Simulation summary

3R β-CCuNS (+0.8% uniaxial strain along [11-20]) was studied in DFT-HSE06, where its mean transverse strain equals -0.197 %.